Simulation summary

[DFT (PBE)] VNbO4 (Cmmm), +1% biaxial strain in the (100) plane, other dimensions held: density of states within about 0.2 eV of the Fermi energy = 0.575 states/eV per atom, spin polarization P close to the Fermi level = 87.35 %, maximum local spin moment = 1.647 μ_B, strain-induced change in total energy = 2.979 meV per atom, ⟨σ∥⟩ (tension positive) = 4.570 GPa